Relaxed structures from a DFT study of interstitial F at the metastable form of the coincidence interface of C54 TiSi2(001) with N-terminated TiN(111)

They can include metastable forms and reference structures, such as a clean host or a free molecule. Learned potentials proposed many of the starting structures, and made any amorphous part.

A slab (N76Si80Ti97, net moment 1.3 μB), relaxed in r2SCAN with the first 59 atoms held:
253
Lattice="11.873 4.1324 0 2.3153 12.3972 0 0 0 33.23" pbc="T T F"
Ti 6.681 12.847 12.448
Ti 1.513 0.639 12.522
Ti 5.979 2.877 12.541
Ti 7.616 5.262 12.514
Ti 4.733 5.464 12.549
Ti 12.098 7.407 12.549
Ti 9.21 7.651 12.517
Ti 6.356 7.856 12.505
Ti 3.435 8.077 12.505
Ti 7.928 10.238 12.548
Ti 5.11 10.427 12.481
Ti 3.102 3.053 12.57
Ti 10.534 5.026 12.566
Ti 1.791 5.681 12.616
Ti 10.799 10.035 12.579
Ti 2.23 10.663 12.608
Ti 12.423 12.433 12.615
Ti 9.538 12.677 12.582
Ti 11.206 15.053 12.567
N 4.486 2.087 13.59
N 1.609 2.26 13.645
N 10.602 6.675 13.614
N 7.726 6.929 13.596
N 1.984 7.333 13.628
N 6.113 4.529 13.705
N 6.452 9.472 13.668
N 5.291 12.108 13.702
N 9.004 4.4 13.827
N 9.258 9.31 13.815
N 3.703 9.65 13.781
N 10.833 11.763 13.75
N 7.948 11.984 13.769
N 2.391 12.278 13.806
N 9.711 14.342 13.759
N 12.093 9.033 13.856
N 12.606 14.183 13.867
N 3.217 4.712 14.22
N 4.814 7.095 14.188
Si 4.128 8.533 15.147
Ti 4.155 11.219 15.131
Si 6.618 12.36 15.052
Ti 9.077 11.016 15.167
Si 8.97 5.514 15.3
Ti 6.744 7.011 15.324
Ti 11.276 15.274 15.314
Si 1.839 1.852 15.378
Ti 4.311 2.91 15.352
Si 6.627 4.293 15.409
Si 4.253 5.746 15.351
Ti 11.431 7.12 15.373
Si 9.136 8.355 15.383
Si 6.536 9.832 15.397
Si 11.361 12.067 15.446
Si 13.204 13.62 15.448
Si 9.004 14.188 15.393
Si 11.645 4.557 15.455
Ti 1.834 7.019 15.526
Si 11.561 9.672 15.485
Si 1.997 4.238 15.583
N 4.492 2.131 6.512
N 1.606 2.35 6.52
N 8.991 4.295 6.523
N 6.107 4.516 6.523
N 3.222 4.738 6.53
N 10.604 6.695 6.522
N 7.722 6.906 6.512
N 4.834 7.121 6.518
N 1.954 7.342 6.543
N 12.217 9.093 6.538
N 9.342 9.304 6.518
N 6.456 9.517 6.503
N 3.566 9.732 6.517
N 10.96 11.694 6.539
N 8.079 11.915 6.509
N 5.188 12.133 6.5
N 2.306 12.348 6.519
N 12.568 14.083 6.536
N 9.697 14.304 6.526
Ti 2.987 1.401 7.331
Ti 11.981 5.747 7.349
Ti 9.1 5.964 7.343
Ti 6.218 6.186 7.342
Ti 7.836 8.576 7.332
Ti 4.951 8.792 7.333
Ti 9.45 10.969 7.347
Ti 6.569 11.188 7.317
Ti 3.688 11.401 7.332
Ti 8.185 13.583 7.337
Ti 7.484 3.576 7.351
Ti 4.6 3.795 7.351
Ti 1.721 4.011 7.361
Ti 3.334 6.402 7.363
Ti 10.717 8.356 7.354
Ti 2.071 9.008 7.37
Ti 12.329 10.752 7.383
Ti 11.067 13.358 7.368
Ti 12.682 15.75 7.355
N 1.493 0.676 8.874
N 5.998 2.849 8.876
N 3.106 3.077 8.881
N 10.494 5.024 8.886
N 7.62 5.236 8.879
N 4.72 5.457 8.894
N 1.838 5.677 8.906
N 12.101 7.426 8.886
N 9.222 7.636 8.881
N 6.335 7.842 8.867
N 3.453 8.063 8.886
N 10.834 10.031 8.91
N 7.962 10.245 8.867
N 5.07 10.464 8.858
N 2.19 10.673 8.89
N 12.447 12.419 8.912
N 9.58 12.639 8.891
N 6.693 12.863 8.865
N 11.199 15.027 8.9
Ti 4.495 2.157 10.019
Ti 1.605 2.348 10.042
Ti 9 4.295 10.035
Ti 10.61 6.686 10.038
Ti 7.711 6.893 10.024
Ti 4.83 7.116 10.024
Ti 9.339 9.3 10.03
Ti 6.451 9.513 10.017
Ti 3.571 9.724 10.036
Ti 8.079 11.912 10.008
Ti 5.183 12.124 9.986
Ti 9.697 14.315 10.037
Ti 6.108 4.52 10.07
Ti 3.227 4.74 10.069
Ti 1.956 7.326 10.096
Ti 12.222 9.089 10.064
Ti 10.96 11.697 10.091
Ti 2.311 12.333 10.059
Ti 12.584 14.076 10.069
N 6.578 11.177 11.229
N 2.993 1.411 11.26
N 7.504 3.576 11.299
N 4.599 3.806 11.309
N 1.727 4.014 11.32
N 12.001 5.738 11.29
N 9.12 5.966 11.294
N 6.206 6.178 11.291
N 3.331 6.391 11.328
N 10.718 8.375 11.299
N 7.827 8.576 11.268
N 4.96 8.772 11.256
N 2.068 9.005 11.328
N 9.433 10.984 11.323
N 3.706 11.385 11.295
N 11.064 13.375 11.332
N 8.192 13.595 11.264
N 12.706 15.745 11.328
N 12.322 10.753 11.353
Ti 3.023 9.073 17.384
Ti 7.819 9.07 17.424
Si 7.785 11.809 17.407
Ti 10.166 13.196 17.432
Ti 5.477 13.253 17.378
Si 7.785 3.543 17.541
Ti 5.458 4.988 17.473
Ti 10.216 4.954 17.468
Si 7.915 6.367 17.545
Si 5.426 7.721 17.479
Si 10.21 10.428 17.538
Si 5.45 10.574 17.469
Si 3 11.793 17.48
Si 12.576 14.678 17.527
Si 5.507 2.249 17.573
Si 0.789 2.267 17.634
Si 3.117 3.589 17.591
Si 3.147 6.338 17.556
Si 10.185 7.657 17.591
Ti 12.629 9.086 17.658
Si 12.51 11.767 17.698
Si 5.517 6.378 19.599
Si 3.015 7.747 19.613
Si 7.838 7.7 19.62
Ti 5.448 9.111 19.596
Si 3.105 10.48 19.605
Si 7.888 10.487 19.562
Si 10.147 11.811 19.649
Si 5.388 11.858 19.577
Ti 7.811 13.201 19.622
Si 10.221 14.601 19.637
Ti 0.725 0.795 19.689
Si 3.114 2.2 19.651
Si 5.433 3.573 19.652
Si 10.166 3.579 19.663
Ti 7.853 4.949 19.67
Ti 3.104 4.982 19.687
Si 10.272 6.33 19.672
Ti 10.221 9.076 19.707
Ti 12.54 13.262 19.691
Si 0.705 3.539 19.768
Si 12.585 10.491 19.759
Si 4.282 1.551 21.74
Ti 4.265 7.013 21.689
Si 6.671 8.37 21.72
Ti 6.627 11.121 21.669
Ti 6.658 2.876 21.759
Si 9.056 4.231 21.805
Si 4.328 4.314 21.827
Si 6.616 5.645 21.78
Si 1.891 5.681 21.808
Ti 9.039 7.031 21.783
Si 1.899 8.454 21.811
Si 4.246 9.786 21.75
Si 8.97 9.781 21.809
Si 4.309 12.515 21.809
Si 9.036 12.563 21.805
Ti 13.764 15.307 21.756
Ti 1.939 2.878 21.892
Si 11.39 5.626 21.865
Si 11.398 8.435 21.901
Ti 11.35 11.179 21.863
Si 11.287 13.895 21.891
Si 4.336 8.342 23.72
Si 6.612 12.447 23.686
Si 6.534 4.329 23.846
Si 6.787 9.701 23.775
Si 11.591 4.275 23.931
Si 1.864 4.452 23.936
Si 9.15 5.633 23.855
Si 4.317 5.723 23.897
Si 8.909 8.427 23.907
Si 13.688 14.063 23.917
Ti 4.156 2.985 24.011
Ti 6.706 7.025 24.014
Ti 1.947 7.112 23.954
Si 11.567 9.789 23.993
Ti 4.367 11.087 24.017
Si 11.459 12.505 24.039
Si 8.648 13.888 23.998
Si 1.97 1.315 24.05
Ti 11.376 7.065 24.086
Ti 8.947 11.135 24.059
Ti 11.333 15.317 24.084
Si 3.139 8.832 25.693
Si 10.115 9.329 25.75
Si 7.796 5.086 25.785
Si 5.589 8.821 25.76
Si 6.596 10.954 25.831
Ti 6.196 13.419 25.831
Si 1.85 2.932 25.871
Ti 3.038 5.362 25.945
Si 10.033 13.383 25.854
Ti 6.177 3.135 26.041
Ti 10.331 4.777 25.971
Si 9.292 7.101 25.996
Ti 12.566 13.513 26.031
Si 8.643 3.013 26.847
Si 3.837 3.24 27.039

A slab (N76Si80Ti97, net moment 0.8 μB), relaxed in r2SCAN with the first 59 atoms held:
253
Lattice="11.873 4.1324 0 2.3153 12.3972 0 0 0 33.23" pbc="T T F"
Ti 6.681 12.847 12.448
Ti 1.513 0.639 12.522
Ti 5.979 2.877 12.541
Ti 7.616 5.262 12.514
Ti 4.733 5.464 12.549
Ti 12.098 7.407 12.549
Ti 9.21 7.651 12.517
Ti 6.356 7.856 12.505
Ti 3.435 8.077 12.505
Ti 7.928 10.238 12.548
Ti 5.11 10.427 12.481
Ti 3.102 3.053 12.57
Ti 10.534 5.026 12.566
Ti 1.791 5.681 12.616
Ti 10.799 10.035 12.579
Ti 2.23 10.663 12.608
Ti 12.423 12.433 12.615
Ti 9.538 12.677 12.582
Ti 11.206 15.053 12.567
N 4.486 2.087 13.59
N 1.609 2.26 13.645
N 10.602 6.675 13.614
N 7.726 6.929 13.596
N 1.984 7.333 13.628
N 6.113 4.529 13.705
N 6.452 9.472 13.668
N 5.291 12.108 13.702
N 9.004 4.4 13.827
N 9.258 9.31 13.815
N 3.703 9.65 13.781
N 10.833 11.763 13.75
N 7.948 11.984 13.769
N 2.391 12.278 13.806
N 9.711 14.342 13.759
N 12.093 9.033 13.856
N 12.606 14.183 13.867
N 3.217 4.712 14.22
N 4.814 7.095 14.188
Si 4.128 8.533 15.147
Ti 4.155 11.219 15.131
Si 6.618 12.36 15.052
Ti 9.077 11.016 15.167
Si 8.97 5.514 15.3
Ti 6.744 7.011 15.324
Ti 11.276 15.274 15.314
Si 1.839 1.852 15.378
Ti 4.311 2.91 15.352
Si 6.627 4.293 15.409
Si 4.253 5.746 15.351
Ti 11.431 7.12 15.373
Si 9.136 8.355 15.383
Si 6.536 9.832 15.397
Si 11.361 12.067 15.446
Si 13.204 13.62 15.448
Si 9.004 14.188 15.393
Si 11.645 4.557 15.455
Ti 1.834 7.019 15.526
Si 11.561 9.672 15.485
Si 1.997 4.238 15.583
N 4.492 2.131 6.512
N 1.606 2.35 6.519
N 8.991 4.295 6.523
N 6.107 4.516 6.523
N 3.222 4.738 6.53
N 10.604 6.694 6.522
N 7.722 6.906 6.512
N 4.834 7.121 6.518
N 1.954 7.342 6.542
N 12.217 9.093 6.538
N 9.342 9.304 6.518
N 6.455 9.517 6.503
N 3.566 9.732 6.517
N 10.96 11.694 6.539
N 8.079 11.915 6.509
N 5.188 12.133 6.5
N 2.306 12.348 6.519
N 12.568 14.083 6.536
N 9.697 14.304 6.526
Ti 2.987 1.401 7.331
Ti 11.981 5.747 7.349
Ti 9.1 5.964 7.343
Ti 6.218 6.186 7.341
Ti 7.836 8.576 7.332
Ti 4.951 8.792 7.333
Ti 9.45 10.969 7.347
Ti 6.569 11.188 7.317
Ti 3.688 11.401 7.332
Ti 8.185 13.583 7.337
Ti 7.483 3.575 7.351
Ti 4.6 3.794 7.351
Ti 1.721 4.011 7.361
Ti 3.334 6.402 7.363
Ti 10.717 8.356 7.354
Ti 2.071 9.008 7.37
Ti 12.329 10.751 7.383
Ti 11.067 13.358 7.368
Ti 12.682 15.75 7.355
N 1.493 0.676 8.874
N 5.998 2.849 8.876
N 3.106 3.077 8.881
N 10.494 5.024 8.886
N 7.62 5.236 8.879
N 4.72 5.457 8.894
N 1.838 5.677 8.906
N 12.101 7.426 8.885
N 9.222 7.637 8.881
N 6.335 7.842 8.867
N 3.453 8.063 8.886
N 10.834 10.031 8.91
N 7.962 10.245 8.867
N 5.069 10.464 8.857
N 2.19 10.673 8.89
N 12.447 12.419 8.912
N 9.579 12.639 8.891
N 6.693 12.863 8.865
N 11.199 15.027 8.9
Ti 4.495 2.157 10.019
Ti 1.605 2.348 10.043
Ti 9 4.295 10.035
Ti 10.61 6.687 10.038
Ti 7.711 6.893 10.023
Ti 4.83 7.116 10.023
Ti 9.339 9.3 10.03
Ti 6.451 9.513 10.017
Ti 3.571 9.724 10.035
Ti 8.079 11.912 10.008
Ti 5.183 12.124 9.986
Ti 9.697 14.315 10.037
Ti 6.108 4.52 10.069
Ti 3.227 4.74 10.069
Ti 1.955 7.326 10.096
Ti 12.222 9.089 10.064
Ti 10.96 11.698 10.091
Ti 2.311 12.333 10.059
Ti 12.584 14.076 10.069
N 6.578 11.177 11.228
N 2.993 1.411 11.259
N 7.504 3.576 11.299
N 4.599 3.806 11.309
N 1.727 4.014 11.32
N 12.001 5.738 11.29
N 9.12 5.966 11.294
N 6.207 6.177 11.291
N 3.331 6.391 11.327
N 10.719 8.375 11.299
N 7.827 8.576 11.267
N 4.96 8.772 11.256
N 2.068 9.005 11.328
N 9.432 10.984 11.322
N 3.706 11.385 11.294
N 11.063 13.375 11.332
N 8.193 13.595 11.264
N 12.706 15.745 11.327
N 12.322 10.753 11.353
Ti 3.024 9.073 17.393
Ti 7.819 9.078 17.422
Si 7.783 11.825 17.406
Ti 10.17 13.206 17.429
Ti 5.476 13.254 17.381
Si 7.786 3.546 17.544
Ti 10.213 4.949 17.464
Ti 5.459 4.99 17.486
Si 7.913 6.374 17.538
Si 5.425 7.719 17.49
Si 10.202 10.431 17.52
Si 5.452 10.579 17.472
Si 3.002 11.795 17.487
Si 12.578 14.675 17.526
Si 0.79 2.254 17.631
Si 5.508 2.251 17.582
Si 3.114 3.585 17.602
Si 3.146 6.334 17.565
Si 10.187 7.65 17.577
Ti 12.627 9.078 17.649
Si 12.515 11.764 17.69
Si 5.518 6.39 19.63
Si 3.038 7.734 19.63
Si 7.792 7.708 19.599
Ti 5.442 9.121 19.606
Si 3.106 10.488 19.635
Si 7.847 10.499 19.553
Si 10.166 11.819 19.605
Si 5.359 11.858 19.587
Ti 7.786 13.208 19.641
Si 10.207 14.602 19.648
Ti 0.716 0.798 19.699
Si 3.122 2.198 19.667
Si 5.431 3.561 19.679
Si 10.173 3.575 19.662
Ti 3.12 4.972 19.706
Ti 7.835 4.96 19.663
Si 10.273 6.321 19.651
Ti 10.226 9.079 19.67
Si 12.627 10.48 19.74
Ti 12.556 13.252 19.679
Si 0.716 3.531 19.757
Ti 4.271 7.014 21.745
Ti 9.028 7.06 21.702
Si 8.961 9.798 21.713
Ti 6.621 11.164 21.693
Si 9.043 12.537 21.734
Si 4.28 1.54 21.812
Ti 6.681 2.942 21.816
Si 9.052 4.23 21.762
Si 6.613 5.624 21.844
Si 1.894 5.652 21.82
Si 1.914 8.434 21.822
Si 6.664 8.435 21.767
Si 4.246 9.791 21.764
Ti 11.356 11.14 21.797
Si 4.275 12.525 21.825
Si 11.338 13.877 21.835
Ti 13.736 15.322 21.81
Ti 1.927 2.886 21.887
Si 4.337 4.297 21.884
Si 11.359 5.617 21.905
Si 11.4 8.426 21.864
Si 9.03 5.713 23.703
Si 4.394 8.366 23.777
Si 8.895 8.492 23.788
Si 6.791 9.818 23.797
Si 6.479 12.491 23.828
Si 8.803 13.826 23.8
Si 4.376 5.657 23.938
Ti 9.069 11.142 23.916
Si 11.559 12.407 23.899
Si 13.651 14.034 23.944
Si 1.731 1.358 23.996
Si 1.881 4.436 23.953
Ti 1.999 7.07 23.983
Ti 6.728 7.093 24.028
Si 11.604 9.749 23.961
Ti 4.282 11.084 24.007
Ti 11.293 15.182 24.031
Ti 4.15 2.886 24.099
Si 11.273 4.335 24.12
Si 6.796 4.478 24.143
Ti 11.327 7.067 24.08
Si 10.124 13.039 25.649
Si 5.805 8.881 25.716
Si 3.21 9.112 25.687
Si 10.085 9.277 25.677
Ti 9.144 4.703 25.846
Si 9.019 7.195 25.825
Si 7.824 12.573 25.781
Si 1.77 3.021 25.93
Ti 6.285 2.78 25.966
Ti 3.093 5.271 25.973
Ti 5.403 13.142 26.023
Ti 12.62 13.078 26.029
Si 4.653 10.695 26.667
Si 3.889 3.069 26.857
Si 10.984 14.814 26.895

A slab (FN76Si80Ti97, net moment 0.2 μB), relaxed in r2SCAN with the first 59 atoms held:
254
Lattice="11.873 4.1324 0 2.3153 12.3972 0 0 0 33.23" pbc="T T F"
Ti 6.681 12.847 12.448
Ti 1.513 0.639 12.522
Ti 5.979 2.877 12.541
Ti 7.616 5.262 12.514
Ti 4.733 5.464 12.549
Ti 12.098 7.407 12.549
Ti 9.21 7.651 12.517
Ti 6.356 7.856 12.505
Ti 3.435 8.077 12.505
Ti 7.928 10.238 12.548
Ti 5.11 10.427 12.481
Ti 3.102 3.053 12.57
Ti 10.534 5.026 12.566
Ti 1.791 5.681 12.616
Ti 10.799 10.035 12.579
Ti 2.23 10.663 12.608
Ti 12.423 12.433 12.615
Ti 9.538 12.677 12.582
Ti 11.206 15.053 12.567
N 4.486 2.087 13.59
N 1.609 2.26 13.645
N 10.602 6.675 13.614
N 7.726 6.929 13.596
N 1.984 7.333 13.628
N 6.113 4.529 13.705
N 6.452 9.472 13.668
N 5.291 12.108 13.702
N 9.004 4.4 13.827
N 9.258 9.31 13.815
N 3.703 9.65 13.781
N 10.833 11.763 13.75
N 7.948 11.984 13.769
N 2.391 12.278 13.806
N 9.711 14.342 13.759
N 12.093 9.033 13.856
N 12.606 14.183 13.867
N 3.217 4.712 14.22
N 4.814 7.095 14.188
Si 4.128 8.533 15.147
Ti 4.155 11.219 15.131
Si 6.618 12.36 15.052
Ti 9.077 11.016 15.167
Si 8.97 5.514 15.3
Ti 6.744 7.011 15.324
Ti 11.276 15.274 15.314
Si 1.839 1.852 15.378
Ti 4.311 2.91 15.352
Si 6.627 4.293 15.409
Si 4.253 5.746 15.351
Ti 11.431 7.12 15.373
Si 9.136 8.355 15.383
Si 6.536 9.832 15.397
Si 11.361 12.067 15.446
Si 13.204 13.62 15.448
Si 9.004 14.188 15.393
Si 11.645 4.557 15.455
Ti 1.834 7.019 15.526
Si 11.561 9.672 15.485
Si 1.997 4.238 15.583
N 4.492 2.131 6.512
N 1.606 2.35 6.52
N 8.991 4.295 6.523
N 6.107 4.516 6.523
N 3.222 4.738 6.53
N 10.604 6.695 6.522
N 7.722 6.906 6.512
N 4.834 7.121 6.518
N 1.954 7.342 6.543
N 12.217 9.093 6.538
N 9.342 9.304 6.518
N 6.455 9.517 6.503
N 3.566 9.732 6.517
N 10.96 11.694 6.539
N 8.079 11.915 6.509
N 5.188 12.133 6.5
N 2.306 12.348 6.519
N 12.568 14.083 6.536
N 9.697 14.304 6.526
Ti 2.987 1.401 7.331
Ti 11.981 5.747 7.349
Ti 9.1 5.964 7.343
Ti 6.218 6.186 7.342
Ti 7.836 8.576 7.332
Ti 4.951 8.792 7.333
Ti 9.45 10.969 7.347
Ti 6.569 11.188 7.317
Ti 3.688 11.401 7.332
Ti 8.185 13.583 7.337
Ti 7.484 3.576 7.351
Ti 4.6 3.795 7.351
Ti 1.721 4.011 7.361
Ti 3.334 6.402 7.363
Ti 10.717 8.356 7.354
Ti 2.071 9.008 7.37
Ti 12.329 10.752 7.383
Ti 11.067 13.358 7.368
Ti 12.682 15.75 7.355
N 1.493 0.676 8.874
N 5.998 2.849 8.876
N 3.105 3.077 8.881
N 10.494 5.024 8.886
N 7.62 5.236 8.88
N 4.72 5.457 8.894
N 1.838 5.677 8.906
N 12.101 7.426 8.885
N 9.222 7.636 8.881
N 6.335 7.842 8.867
N 3.452 8.063 8.886
N 10.834 10.031 8.911
N 7.962 10.245 8.867
N 5.07 10.464 8.858
N 2.19 10.673 8.89
N 12.447 12.419 8.912
N 9.58 12.639 8.891
N 6.693 12.863 8.865
N 11.199 15.027 8.9
Ti 4.495 2.157 10.019
Ti 1.605 2.348 10.042
Ti 9 4.295 10.035
Ti 10.609 6.686 10.038
Ti 7.711 6.892 10.024
Ti 4.83 7.116 10.024
Ti 9.339 9.3 10.03
Ti 6.451 9.513 10.016
Ti 3.571 9.724 10.036
Ti 8.079 11.912 10.008
Ti 5.183 12.124 9.986
Ti 9.697 14.315 10.037
Ti 6.108 4.52 10.07
Ti 3.228 4.74 10.069
Ti 1.955 7.326 10.095
Ti 12.222 9.089 10.064
Ti 10.96 11.697 10.091
Ti 2.311 12.333 10.059
Ti 12.584 14.077 10.069
N 6.578 11.177 11.229
N 2.993 1.411 11.26
N 7.504 3.576 11.299
N 4.599 3.806 11.309
N 1.728 4.014 11.32
N 12.001 5.738 11.29
N 9.12 5.966 11.294
N 6.206 6.178 11.291
N 3.331 6.391 11.328
N 10.719 8.375 11.299
N 7.827 8.576 11.267
N 4.96 8.772 11.256
N 2.068 9.005 11.328
N 9.433 10.984 11.322
N 3.706 11.385 11.295
N 11.063 13.375 11.332
N 8.192 13.595 11.264
N 12.706 15.745 11.328
N 12.322 10.753 11.353
Ti 3.023 9.072 17.381
Ti 7.819 9.073 17.43
Si 7.785 11.807 17.415
Ti 10.165 13.197 17.444
Ti 5.478 13.25 17.371
Si 7.786 3.539 17.546
Ti 5.46 4.985 17.478
Ti 10.214 4.955 17.467
Si 7.914 6.369 17.544
Si 5.428 7.721 17.477
Si 10.21 10.433 17.544
Si 5.451 10.575 17.465
Si 3 11.79 17.472
Si 12.573 14.676 17.531
Si 5.509 2.24 17.576
Si 0.787 2.266 17.623
Si 3.119 3.588 17.588
Si 3.149 6.337 17.553
Si 10.185 7.664 17.591
Ti 12.629 9.09 17.654
Si 12.509 11.771 17.7
Si 3.131 2.186 19.631
Si 5.518 6.378 19.597
Si 3.01 7.746 19.609
Si 7.839 7.698 19.625
Ti 5.446 9.116 19.59
Si 3.101 10.479 19.6
Si 7.892 10.493 19.572
Si 5.391 11.854 19.577
Ti 7.822 13.199 19.64
Ti 0.727 0.792 19.67
Si 0.7 3.543 19.745
Si 5.451 3.566 19.659
Si 10.161 3.583 19.656
Ti 3.104 4.979 19.682
Ti 7.849 4.954 19.67
Si 10.268 6.331 19.669
Ti 10.216 9.08 19.718
Si 10.147 11.808 19.66
Ti 12.54 13.257 19.7
Si 10.213 14.607 19.663
Si 12.584 10.49 19.761
Ti 4.254 7.035 21.68
Si 6.672 8.398 21.702
Si 4.229 9.798 21.735
Ti 6.624 11.125 21.678
Ti 13.762 15.311 21.743
Si 4.278 1.536 21.754
Ti 1.951 2.86 21.819
Ti 6.655 2.891 21.817
Si 4.308 4.275 21.794
Si 9.068 4.268 21.794
Si 11.401 5.615 21.843
Si 1.881 5.676 21.81
Si 6.621 5.657 21.767
Ti 9.056 7.04 21.794
Si 1.904 8.434 21.835
Si 4.312 12.525 21.797
Si 9.046 12.562 21.845
Si 11.419 8.426 21.887
Si 8.972 9.761 21.854
Ti 11.351 11.158 21.876
Si 11.299 13.876 21.882
Si 4.277 8.386 23.717
Si 6.587 12.426 23.711
Si 1.794 4.331 23.848
Si 4.276 5.716 23.777
Si 6.776 9.704 23.819
Si 6.586 4.417 23.9
Si 9.187 5.658 23.876
Ti 6.616 7.064 23.908
Si 8.895 8.395 23.947
Si 13.676 14.091 23.888
Si 1.974 1.362 24.029
Ti 4.218 3.023 24.019
Si 11.599 4.315 23.957
Ti 11.476 7.014 24.047
Ti 1.959 7.051 24.031
Si 11.577 9.727 24.012
Ti 4.339 11.099 24.013
Si 8.6 13.815 24.007
Ti 11.343 15.319 24.02
Ti 8.937 11.142 24.089
Si 11.572 12.447 24.062
Si 3.076 8.938 25.668
Si 10.035 13.053 25.735
Si 2.883 5.179 25.79
Si 5.547 8.737 25.777
Si 10.101 9.243 25.791
Si 1.99 2.881 25.939
Ti 5.412 5.529 25.944
Si 7.858 5.459 25.872
Si 6.538 10.935 25.868
Ti 6.25 13.466 25.86
Ti 6.713 3.032 25.98
Ti 10.161 4.487 25.993
Ti 12.495 13.863 26.049
Si 9.997 6.961 26.197
Si 4.353 3.392 26.75
F 12.856 15.419 27.249
